Calculated properties

amorphous In-Zn oxide (In:Zn = 1:1), O atom (bonded to 1 In and 3 Zn; 3.23 Å from the defect) at an O vacancy (charge +2; the missing O was bonded to 1 In and 3 Zn; nearest metals Zn at 2.3 Å, Zn at 2.3 Å, Zn at 2.5 Å, In at 2.5 Å and Zn at 3.0 Å) by r2SCAN (remark: not checked against measurements; a learned potential made the glass; without the cell's charged background, about 0.2 eV higher per unit of positive charge; with the core hole its sign may differ) → initial-state O 1s binding-energy shift (relative to its element's mean in the defect-free film) 0.01 eV, initial-state O 1s binding-energy shift (relative to the same atom without the defect) 0.16 eV
electron-impact ion-pair formation of Li⁺ and I⁻ from gas-phase LiI by PBE0-D3(BJ)//ωB97X-D3(BJ) (remark: not checked against measurements) → thermochemical threshold energy at 0 K 6.00 eV